DFT results

formula, symmetry, system, method, remark, formation energy [eV]
ZrTi₃N, Pm3̄m, "neutral Zr on the Ti site, relative to the pure elements, supercell of 40 atoms", r2SCAN+D3(BJ), -, 0.21
CsCl-type YAl, -, "neutral Al vacancy, supercell of 32 atoms, under aluminum-rich conditions", vdW-DF-cx, doubtful: it includes the strain energy of another functional's geometry, 1.41
SnGeSi₆, P3m1, "neutral Ge self-interstitial, relative to the pure elements, supercell of 32 atoms", HSE06, doubtful: it includes the strain energy of another functional's geometry, 3.82
LiCu₃TiTe₄, P4̄3m, "neutral Te vacancy, relative to the pure elements, supercell of 36 atoms", HSE06, doubtful: it includes the strain energy of another functional's geometry, 3.67
Ba₈RhAu₂Cu, P2/m, "neutral Ba vacancy (next to 2 Au and 1 Rh), relative to the pure elements, supercell of 24 atoms", PET-OMat-S (machine-learned potential), -, 1.72
Cu₂MnGaSe₄, I4̄2m, "neutral Cu vacancy, relative to the pure elements, supercell of 32 atoms", r²SCAN, doubtful: it includes the strain energy of another functional's geometry, 0.94
Sc₃Zn₂Ga, P3̄m1, "neutral Zn on the Ga site, relative to the pure elements, supercell of 36 atoms", HSE06, doubtful: it includes the strain energy of another functional's geometry, 0.64
LuF₃, Pm3̄m, "neutral interstitial H atom, supercell of 32 atoms, under lutetium-rich conditions", r²SCAN, -, 2.24
VNi₅In, P4/mmm, "neutral Ni vacancy (12-fold site), relative to the pure elements, supercell of 28 atoms", HSE06, doubtful: it includes the strain energy of another functional's geometry, 1.83
MgCd₂Se₃, Cm, "neutral Mg self-interstitial, relative to the pure elements, supercell of 24 atoms", PBEsol, -, 1.30
Nb₅TiC₆, C2/m, "neutral Nb vacancy (site 3 of 3), relative to the pure elements, supercell of 36 atoms", HSE06, doubtful: it includes the strain energy of another functional's geometry, 5.58
Zr₂Pd₂Cu₂GaAl, P4̄m2, "neutral Pd on the Ga site, relative to the pure elements, supercell of 32 atoms", PBEsol, -, 0.52
Ta₃ReSe₈, Imm2, "neutral Re on the Ta site (site 2 of 2), relative to the pure elements, supercell of 24 atoms", optPBE-vdW, doubtful: it includes the strain energy of another functional's geometry, 0.74
Ga₂AlSb₃, Cm, "neutral Ga vacancy, relative to the pure elements, supercell of 36 atoms", r²SCAN, doubtful, 2.47
TiSi₃O₈, P3, "neutral Si self-interstitial, relative to the pure elements, supercell of 36 atoms", MACE-MPA-0 (machine-learned potential), -, 2.81
In₃Ga₅Se₄S₄, P1, "neutral Se vacancy (site 1 of 4), relative to the pure elements, supercell of 32 atoms", optB88-vdW, doubtful: it includes the strain energy of another functional's geometry, 1.69
Sr2PtNSb, P4/mmm, "neutral Sb vacancy, 30-atom cell, from the pure elements", HSE06, doubtful: it includes the strain energy of another functional's geometry, 1.21
CaCu4In, F-43m, "neutral Ca vacancy, 24-atom cell, from the pure elements", r²SCAN, -, 2.16
GaAl₇N₇As, Pm, "neutral Al self-interstitial, relative to the pure elements, supercell of 32 atoms", LDA, doubtful: it includes the strain energy of another functional's geometry, 4.71
TiNb₂WAl₁₂, Cmm2, "neutral Nb on the Al site (next to 8 Al, 1 Nb, 1 Ti and 2 W), relative to the pure elements, supercell of 48 atoms", r²SCAN, -, 1.00
InAl₃P₃As, R3m, "neutral P vacancy (next to 1 Al and 3 In), relative to the pure elements, supercell of 32 atoms", MACE-MPA-0 (machine-learned potential), -, 1.70
MgZn₃SSe₃, P3m1, "neutral Zn vacancy (next to 4 Se), relative to the pure elements, supercell of 32 atoms", MACE-MPA-0 (machine-learned potential), -, 2.90
Sr3Ca3As4P2, P-62m, "neutral Sr vacancy, 36-atom cell, from the pure elements", PET-OMat-S (machine-learned potential), -, 3.76
ScV₄Al₈, I4/mmm, "neutral Sc on the vanadium site, relative to the pure elements, supercell of 26 atoms", r2SCAN+rVV10, "doubtful: the cells may be in different spin or electronic states, so their differences needn't come from the stated change", 0.50